crystal; symmetry; theory; result
Ag2RaS4Sn; I222; r2SCAN+rVV10; "electrons per atom (filled shells, Ag 4d) 9.8; band centre from the valence band top (filled shells, Ag 4d) -4.02 eV; electrons per atom (filled shells, Sn 5s) 1.2; band centre from the valence band top (filled shells, Sn 5s) -9.50 eV; electrons per atom (filled shells, Sn 5p) 2.0; electrons per atom (filled shells, S 3p) 4.9"
As4Ni7Zr3; C2/m; r2SCAN; "electrons per atom (filled shells, Zr 4d) 3.2; band centre from the Fermi level (filled shells, Zr 4d) -3.06 eV; electrons per atom (filled shells, Ni 3d) 8.9; band centre from the Fermi level (filled shells, Ni 3d) -2.21 eV; electrons per atom (filled shells, As 4s) 1.5; band centre from the Fermi level (filled shells, As 4s) -12.78 eV"
Ga2MgSc4Zn; R-3m; r2SCAN; "electrons per atom (filled shells, Sc 3d) 2.0; band centre from the Fermi level (filled shells, Sc 3d) -1.57 eV; electrons per atom (filled shells, Zn 3d) 9.9; band centre from the Fermi level (filled shells, Zn 3d) -7.46 eV; electrons per atom (filled shells, Ga 4s) 1.3; band centre from the Fermi level (filled shells, Ga 4s) -6.66 eV"
Ba2In3Ga4Ge; P-4m2; r2SCAN; "electrons per atom (filled shells, Ga 4s) 1.2; band centre from the Fermi level (filled shells, Ga 4s) -6.30 eV; electrons per atom (filled shells, Ga 4p) 2.3; band centre from the Fermi level (filled shells, Ga 4p) -3.08 eV; electrons per atom (filled shells, Ge 4s) 1.5; band centre from the Fermi level (filled shells, Ge 4s) -7.97 eV"
Mg2TaWO6; R3; r2SCAN+U; "electrons per atom (filled shells, Ta 5d) 2.4; band centre from the valence band top (filled shells, Ta 5d) -5.80 eV; electrons per atom (filled shells, W 5d) 4.0; band centre from the valence band top (filled shells, W 5d) -2.66 eV; electrons per atom (filled shells, O 2p) 5.1; band centre from the valence band top (filled shells, O 2p) -4.36 eV"
IrNiZnZr; I-4m2; r2SCAN; "electrons per atom (filled shells, Zr 4d) 3.3; band centre from the Fermi level (filled shells, Zr 4d) -3.02 eV; electrons per atom (filled shells, Ni 3d) 8.9; band centre from the Fermi level (filled shells, Ni 3d) -2.01 eV; electrons per atom (filled shells, Ir 5d) 8.2; band centre from the Fermi level (filled shells, Ir 5d) -2.99 eV"
HfNiZr2; Cmcm; r2SCAN; "electrons per atom (filled shells, Hf 5d) 3.0; band centre from the Fermi level (filled shells, Hf 5d) -1.71 eV; electrons per atom (filled shells, Zr 4d) 3.2; band centre from the Fermi level (filled shells, Zr 4d) -1.63 eV; electrons per atom (filled shells, Ni 3d) 8.8; band centre from the Fermi level (filled shells, Ni 3d) -2.57 eV"
LaNi4Sn2; I4/mcm; r2SCAN; "electrons per atom (filled shells, La 5d) 2.3; band centre from the Fermi level (filled shells, La 5d) -2.59 eV; electrons per atom (filled shells, La 4f) 0.2; band centre from the Fermi level (filled shells, La 4f) -1.69 eV; electrons per atom (filled shells, Ni 3d) 8.9; band centre from the Fermi level (filled shells, Ni 3d) -1.75 eV"
Cs2F7Pb2Tl; C2/m; r2SCAN; "electrons per atom (filled shells, Pb 6s) 1.8; band centre from the valence band top (filled shells, Pb 6s) -5.15 eV; electrons per atom (filled shells, Pb 6p) 0.8; band centre from the valence band top (filled shells, Pb 6p) -4.02 eV; electrons per atom (filled shells, F 2p) 5.7; band centre from the valence band top (filled shells, F 2p) -3.14 eV"
TbZnSn; P63/mmc; r2SCAN; "electrons per atom (filled shells, Tb 5d) 2.4; band centre from the Fermi level (filled shells, Tb 5d) -2.52 eV; electrons per atom (filled shells, Zn 3d) 9.9; band centre from the Fermi level (filled shells, Zn 3d) -7.91 eV; electrons per atom (filled shells, Sn 5s) 1.4; band centre from the Fermi level (filled shells, Sn 5s) -8.01 eV"
Hf3Pt12Ga; P4/mmm; r2SCAN; "electrons per atom (filled shells, Hf 5d) 2.9; band centre from the Fermi level (filled shells, Hf 5d) -4.05 eV; electrons per atom (filled shells, Pt 5d) 9.0; band centre from the Fermi level (filled shells, Pt 5d) -3.71 eV; electrons per atom (filled shells, Ga 4s) 1.3; band centre from the Fermi level (filled shells, Ga 4s) -6.91 eV"
GaIn10Sn4; I4/m; r2SCAN; "electrons per atom (filled shells, Ga 4p) 2.2; band centre from the Fermi level (filled shells, Ga 4p) -3.53 eV; electrons per atom (filled shells, Sn 5s) 1.4; band centre from the Fermi level (filled shells, Sn 5s) -7.23 eV; electrons per atom (filled shells, Sn 5p) 2.7; band centre from the Fermi level (filled shells, Sn 5p) -3.17 eV"
SrMg2AuZn; I4mm; r2SCAN; "electrons per atom (filled shells, Au 5d) 9.8; band centre from the Fermi level (filled shells, Au 5d) -4.94 eV; electrons per atom (filled shells, Zn 3d) 10; band centre from the Fermi level (filled shells, Zn 3d) -7.42 eV"
CaCu2Mg4; P4_2/mnm; r2SCAN; "electrons per atom (filled shells, Cu 3d) 9.9; band centre from the Fermi level (filled shells, Cu 3d) -3.05 eV"
Y5Sn3Se; P63/mcm; r2SCAN; "electrons per atom (filled shells, Y 4d) 2.0; band centre from the Fermi level (filled shells, Y 4d) -2.35 eV; electrons per atom (filled shells, Sn 5s) 1.4; band centre from the Fermi level (filled shells, Sn 5s) -7.51 eV; electrons per atom (filled shells, Sn 5p) 3.2; band centre from the Fermi level (filled shells, Sn 5p) -2.09 eV"
C6H9N3O5S; Cc; r2SCAN+rVV10; "electrons per atom (filled shells, C 2p) 2.9; band centre from the valence band top (filled shells, C 2p) -4.30 eV; electrons per atom (filled shells, H 1s) 0.6; band centre from the valence band top (filled shells, H 1s) -6.36 eV; electrons per atom (filled shells, O 2p) 4.6; band centre from the valence band top (filled shells, O 2p) -3.01 eV"